First-principles data

Calculations on monoclinic MnC4N4H20Te2 [C2/c] with HSE yield a calculated band gap of 2.32 eV.